formula; space group; case; method; result
magnesia; Fm-3m, #225; V_{O}-V_{Mg} associate, +1 charge state, total spin 1/2, approximate point group C_4v; DD-PBE0 on HSE06 geometries; "net spin on all the Mg atoms -0.01 electrons; net spin on all the O atoms 1.01 electrons"
alpha-quartz silicon dioxide; P3221, #154; N_{O}-Mg_{Si} associate, net charge +1, spin quantum number 1, approx. C1 local symmetry; HSE; "net spin on all the Mg atoms 0.00 electrons; net spin on all the N atoms 1.37 electrons; net spin on all the O atoms 0.56 electrons; net spin on all the Si atoms 0.06 electrons"